Calculated properties

Formula & Symmetry & System & Method & Result \\
\hline
Al$_2$O$_3$ (aluminum oxide) & - & oxygen recoil atom, corundum-type, 4-fold Al coordination, 190-atom cell, T = 0 K, single 39.1 eV recoil event along [-0.23 1 -0.77 0.51], 55° from the vector to a bonded neighbor, aimed to pass 0.7 Å from the O atom 2.6 Å ahead & r2SCAN molecular dynamics & number of aluminum vacancies remaining 0.00; number of oxygen vacancies remaining 1; number of surviving interstitials, off-site atoms and antisites 2; number of atoms relocated to another lattice site of their own species 0.00; final PKA displacement 4.6 angstrom \\
AlN (aluminum nitride) & P6$_3$mc & nitrogen recoil atom, B4 (wurtzite) structure, knock-on atom with 4 bonds to Al, 192-atom box at 0 K, impulse tilted about 3° from one bond and directed towards its other end, 3° from aiming at a first neighbour, at 71° to the c axis, Al atom at forward distance 1.9 Å and lateral offset 0.1 Å, one simulation with 39.1 eV initial kinetic energy & r2SCAN molecular dynamics & number of aluminum vacancies remaining 1; number of nitrogen vacancies remaining 0.00; number of surviving interstitials, off-site atoms and antisites 2; number of atoms relocated to another lattice site of their own species 0.00; final PKA displacement 0.2 angstrom \\